First-principles data

Compound; Space group; Functional; Result
tetragonal Na₂Ca₂AsP; P4̄m2; GGA-PBEsol; bulk modulus K 37 GPa
rhombohedral CdZn₄S₃Se₂; R3m; GGA-PBEsol; θD from the mean sound velocity 284.1 K